Q: What does GGA-PBEsol give for AuSn2 (C2/c)?
A: The density of states within about 0.4 eV of the Fermi level is 0.423 states/eV per atom.

Task: estimate the GAM result for Ge substituting for Ga in Sc3GaN4 (C2/m) (1 in 4).
Answer: substitution energy 1.37 eV

Task: estimate the rVV10 result for a Fe dopant on a Pt site in 1T-platinum disulphide (P-3m1) (5.56% Fe substitution) (remark: doubtful: the moment doesn't fit the electron count, so bands are partly filled on this k-mesh).
Answer: net spin moment of the cell 1.254 μB and largest spin moment on one atom 1.190 μB

Q: What does r²SCAN give for Sb substituting for Se (next to 1 Cu) in SrYCuSe3 (P21/m) (1 in 12)?
A: The lattice constant a is 8.664 Å, the lattice constant b is 4.075 Å, the lattice constant c is 9.146 Å, the mean distance from the doped site to its nearest neighbour is 2.567 Å and the change in volume per atom is 2.255 %.

Task: estimate the GGA-PBEsol result for a Pd dopant on a Ni site (11-fold site) in Ni2Ge (dinickel germanide) (P63/mmc) (1 out of 24).
Answer: substitution energy 0.32 eV

Task: estimate the PET-OMat-S (machine-learned potential) result for a neutral Nb-site vacancy in Ti2NbB4 (Immm) (35-atom host supercell, chemical potentials taken from the elemental phases).
Answer: formation energy 4.61 eV

Q: What does r²SCAN give for HfCoSi(010) surface (Pnma) (5.7 Å slab)?
A: The mean distance to the nearest neighbour is 2.418 Å, the distance between the film's outermost nuclei is 4.002 Å and the shortest distance between two atoms is 2.296 Å.

Q: What does PET-OMat-S (machine-learned potential) give for Hf5Fe4Pd (P4/mmm)?
A: The bulk modulus is 158 GPa.

Task: estimate the PBEsol+SOC result for Li3NdBi2(11-20) surface (P-3m1) (4.7 Å slab).
Answer: work function 3.62 eV

Q: What does optB86b-vdW give for IrSnSe(100) surface (P21/c) (11.8 Å slab)?
A: The calculated band gap is 0.18 eV.

Task: estimate the LDA result for HfZrVS6 (R3).
Answer: density of states within about 0.2 eV of the Fermi level 0.539 states/eV per atom, spin polarisation near the Fermi level 95.43 % and largest spin moment on one atom 0.954 μB

Q: What does HSE12 give for HfZrAg(100) surface (P4/nmm) (6.2 Å slab)?
A: The calculated band gap is 0.00 eV.

Q: What does GGA-PBEsol give for a neutral Ga antisite on the Cu site in chalcopyrite CGSe (32-atom supercell)?
A: The mean outward shift of the defect site's first shell of neighbours is 0.123 Å and the largest shift of a host atom is 0.125 Å.

Task: estimate the SevenNet-l3i5 (machine-learned potential) result for a Ni dopant on a Co site (next to 4 Al, 4 Co and 4 Ta) in TaNbCo3Al3 (P4mm) (1 out of 12) (remark: doubtful: it relaxed to a cell whose proportions differ from the given one's by over 8%).
Answer: substitution energy -0.05 eV

Task: estimate the PBEsol+D3(BJ) result for a (10-10)-oriented surface of SnAs (tin monoarsenide) (P63/mmc) (10.3 Å slab) (remark: doubtful: it includes the strain energy of another functional's geometry).
Answer: surface energy 0.99 J/m²

Task: estimate the HSE result for Ga4BNP4(010) surface (Cm) (7.2 Å slab).
Answer: calculated band gap 1.81 eV

Q: What does GGA-PBEsol give for Fe substituting for V (site 2 of 4) in ZrNb3V8 (P3m1) (1 in 24)?
A: The density of states within about 0.4 eV of the Fermi level is 1.095 states/eV per atom.

Task: estimate the r2SCAN+rVV10 result for CdHgGeSiP4 (I-4).
Answer: formation energy -0.13 eV per atom

Task: estimate the LDA result for a (100)-oriented surface of PbO (plumbous oxide) (P212121) (7.9 Å slab) (remark: doubtful: it includes the strain energy of another functional's geometry).
Answer: surface energy 0.26 J/m²

Task: estimate the r²SCAN result for a W dopant on a Ta site in a sheet of PtTa2Se6 (1 out of 6).
Answer: substitution energy 1.87 eV

Task: estimate the LDA result for a 2D sheet of La2PbI2 (R-3m) (1L) (remark: doubtful: the gap is so narrow that the bands may be crossed or inverted).
Answer: calculated smallest direct gap 0.271 eV

Task: estimate the r2SCAN+SOC result for a Cd dopant on a Ru site in marcasite-type ruthenium dinitride (1 out of 8) (remark: doubtful: it includes the strain energy of another functional's geometry).
Answer: substitution energy 1.38 eV

Task: estimate the HSE result for K4ZnSb2(10-10) surface (R-3m) (6.9 Å slab).
Answer: calculated band gap 0.00 eV

Task: estimate the evGW0@r2SCAN result for IrPTe (Pca21).
Answer: calculated band gap 1.04 eV

Q: What does PET-OMat-S (machine-learned potential) give for Sc2Ag3(110) surface (I4/mmm) (9.8 Å slab)?
A: The surface energy is 0.99 J/m².

Q: What does GGA-PBEsol give for V4AlGa5 (P1)?
A: The volume is 14.3 Å³ per atom.

Q: What does r²SCAN give for tetragonal Rh2CoSb(100) surface (5.9 Å slab)?
A: The surface energy is 1.74 J/m².

Task: estimate the PBEsol+DMFT result for Mn2Ni9Sb (P4/mmm).
Answer: largest lasting moment of a d shell in the paramagnet 3.404 μB and largest instantaneous moment of a d shell 3.594 μB

Task: estimate the HSE result for a B dopant on a C site in GeSiCSn (I212121) (1 out of 8) (remark: doubtful).
Answer: substitution energy -0.19 eV

Q: What does HISS give for CaPdAuAg(100) surface (I-4m2) (8.3 Å slab)?
A: The work function is 3.24 eV.

Q: What does r²SCAN give for a Cd dopant on a Ga site in In2GaSb3 (C2/m) (1 out of 4)?
A: The substitution energy is -0.14 eV.

Task: estimate the r²SCAN result for Al substituting for In (next to 2 Ir) in BaIrIn4 (Pmma) (1 in 16).
Answer: density of states within about 0.4 eV of the Fermi level 0.342 states/eV per atom